Calculated properties

HSE12 predicts that a neutral La-on-Ca antisite defect in tetragonal CaLa2SbN in P4/mmm, no. 123 (supercell of 40 atoms) has a density of states within about 0.4 eV of the Fermi level of 0.446 states/eV per atom.
SOGGA predicts that tetragonal Pd2Au2Al in I4/mmm, no. 139 has a density of states within about 0.4 eV of the Fermi level of 0.311 states/eV per atom.
HSE06 hybrid DFT predicts that a Ge substitutional on As (next to 4 Ga) in trigonal Ga5Al3N6As2 in P3m1, no. 156 (sublattice concentration 1/6) has a density of states within about 0.4 eV of the Fermi level of 0.071 states/eV per atom.
r2SCAN meta-GGA predicts that the neutral Pd vacancy (next to 4 Mg and 8 Pd) in tetragonal MgTaPd6 in P4/mmm, no. 123 (supercell of 32 atoms) has a density of states within about 0.4 eV of the Fermi level of 0.417 states/eV per atom.
HSE06 hybrid DFT predicts that a F substitutional on C in V2GaC MAX phase (sublattice concentration 1/8) has a density of states within about 0.4 eV of the Fermi level of 0.409 states/eV per atom.
r2SCAN meta-GGA predicts that a Sn substitutional on Ta in D022 TaPd3 (11.1% Sn doping) has a density of states within about 0.4 eV of the Fermi level of 0.369 states/eV per atom.
DFT (PBEsol) gives orthorhombic ordered Ti0.75Hf0.25 in Cmcm, no. 63 a density of states within about 0.4 eV of the Fermi level of 1.243 states/eV per atom.
GAM gives the neutral Pt vacancy (site 6 of 7) in monoclinic Pt11In5 in P2/m, no. 10 (supercell of 32 atoms) a density of states within about 0.4 eV of the Fermi level of 0.456 states/eV per atom.
DFT (PBEsol) gives BaSrFe4Se8 in P4/m (remark: not the ground state) a density of states within about 0.4 eV of the Fermi level of 0.768 states/eV per atom, a spin polarisation near the Fermi level of -8.82 % and a largest spin moment on one atom of 0.395 μB.
BLYP gives a neutral Mg-on-Al antisite defect (site 2 of 3) in rhombohedral Mg5Al9 in R-3m, no. 166 (supercell of 56 atoms) a density of states within about 0.4 eV of the Fermi level of 0.419 states/eV per atom.
rev-vdW-DF2 predicts that a Te substitutional on Se (next to 2 Ir and 1 Ni) in monoclinic IrNiSe4 in C2/m, no. 12 (sublattice concentration 1/24) has a density of states within about 0.4 eV of the Fermi level of 0.468 states/eV per atom.
BEEF-vdW predicts that Ca6Pd2Ge in P31m has a density of states within about 0.4 eV of the Fermi level of 0.625 states/eV per atom.
HSE06 hybrid DFT predicts that Rb substituting for Ba in cubic perovskite BaNbO3 in Pm-3m (1 in 8) has a density of states within about 0.4 eV of the Fermi level of 0.225 states/eV per atom.
HSE06 hybrid DFT gives Br substituting for Se in CsCo2Se2 in I4/mmm (1 in 10) a density of states within about 0.4 eV of the Fermi level of 0.165 states/eV per atom, a spin polarisation near the Fermi level of -62.25 %, a net spin moment of the cell of 24 μB and a largest spin moment on one atom of 2.248 μB.
HSE06 hybrid DFT gives the neutral Pt vacancy in tetragonal PtCu6 in I4/mmm, no. 139 (supercell of 35 atoms) a density of states within about 0.4 eV of the Fermi level of 0.249 states/eV per atom.
DFT (PBEsol) gives the neutral Sc vacancy in tetragonal Sc4TiAs5 in I4/m, no. 87 (supercell of 40 atoms) a density of states within about 0.4 eV of the Fermi level of 0.272 states/eV per atom.
v2-sregTM predicts that a neutral Pt vacancy in Mg3Y3IrPt2 in P31m (27-atom cell) has a density of states within about 0.4 eV of the Fermi level of 0.702 states/eV per atom.
HSE12s gives trigonal ordered Hf0.75Ti0.25As in P3m1, no. 156 a density of states within about 0.4 eV of the Fermi level of 0.282 states/eV per atom.
r²SCAN-L gives cubic TiVWMn in F-43m, no. 216 a density of states within about 0.4 eV of the Fermi level of 1.146 states/eV per atom.
vdW-DF3-opt1 gives a Cu substitutional on Pd (next to 6 Ag and 6 Pd) in trigonal PtPd2Ag3 in P-3m1, no. 164 (25% Cu doping) (remark: doubtful) a density of states within about 0.4 eV of the Fermi level of 0.498 states/eV per atom.
r2SCAN meta-GGA predicts that rock-salt YP in Fm-3m has a density of states within about 0.4 eV of the Fermi level of 0.072 states/eV per atom.
r²SCAN+SOC gives Ag substituting for Au in YAu4 in C2/m (1 in 24) a density of states within about 0.4 eV of the Fermi level of 0.271 states/eV per atom.
DFT (PBEsol) predicts that a neutral H interstitial in In5Sn2 in C2/m (28-atom cell) has a density of states within about 0.4 eV of the Fermi level of 0.473 states/eV per atom.
v2-sregTM predicts that a neutral Zn-on-Zr antisite defect in hexagonal ZrAuZn4 in P6/mmm, no. 191 (supercell of 36 atoms) has a density of states within about 0.4 eV of the Fermi level of 0.354 states/eV per atom.
rMS-RPBEl predicts that tetragonal CaScSn6 in P4/mmm, no. 123 has a density of states within about 0.4 eV of the Fermi level of 0.442 states/eV per atom.
HSE06 hybrid DFT gives a Sn substitutional on Al in trigonal SrAlSi2 in P-3m1, no. 164 (12.5% Sn doping) a density of states within about 0.4 eV of the Fermi level of 0.142 states/eV per atom.
vdW-DF gives a Ni substitutional on Ir in trigonal IrAg2CuAl4 in P3m1, no. 156 (sublattice concentration 1/4) a density of states within about 0.4 eV of the Fermi level of 0.235 states/eV per atom.
DFT-LDA predicts that Ir2Rh3Ni2 in P-1 has a density of states within about 0.4 eV of the Fermi level of 1.414 states/eV per atom.
BEEF-vdW gives the neutral Pd vacancy (site 3 of 4) in tetragonal VPd9Zn2 in P4/mmm, no. 123 (supercell of 48 atoms) a density of states within about 0.4 eV of the Fermi level of 0.893 states/eV per atom.
r²SCAN+rVV10 predicts that the neutral Ru vacancy in tetragonal CaRu2P2 in I4/mmm, no. 139 (supercell of 25 atoms) has a density of states within about 0.4 eV of the Fermi level of 0.344 states/eV per atom.
HSE06 hybrid DFT gives an As substitutional on Fe in L21 MnFe2Si (sublattice concentration 1/16) a density of states within about 0.4 eV of the Fermi level of 0.332 states/eV per atom, a spin polarisation near the Fermi level of -6.24 %, a net spin moment of the cell of 59.48 μB and a largest spin moment on one atom of 3.421 μB.
rev-vdW-DF2 gives a neutral Ge vacancy in CaIr2Ge2 in I4/mmm (25-atom cell) a density of states within about 0.4 eV of the Fermi level of 0.439 states/eV per atom.